gas-phase dissociative ionization e⁻ + HfH(NMe2) → HfH + NMe2⁺ (rearranged) + 2 e⁻ by B2GP-PLYP-D3(BJ)//ωB97X-D3(BJ) (remark: not checked against measurements; the spin-orbit correction may lower a closed shell slightly too much) -> thermochemical threshold energy at 0 K 9.96 eV
Cr(CO)3(PH3)⁺ + CO + 2e⁻ channel in electron ionization of gas-phase Cr(CO)4(PH3) by ωB97M-V//ωB97X-D3(BJ) (remark: not checked against measurements; far from the other functionals; a ground state's spin is unsure) -> thermochemical threshold energy at 0 K 7.20 eV
the gas-phase dissociative ionization e⁻ + Co(SiH3)(CO)2 → Co(SiH3)(CO)⁺ (rearranged) + CO + 2 e⁻ by CCSD(T)//ωB97X-D3(BJ) (remark: not checked against measurements; a ground state's spin is unsure) -> thermochemical threshold energy at 0 K 8.40 eV
gas-phase ion-pair formation e⁻ + Ni(vtms)(CO)3 → Ni(vtms)(CO)2⁻ + CO⁺ + e⁻, vtms: vinyltrimethylsilane by r²SCAN-D4//ωB97X-D3(BJ) (remark: not checked against measurements; the double hybrid and the other functionals disagree) -> thermochemical threshold energy at 0 K 14.00 eV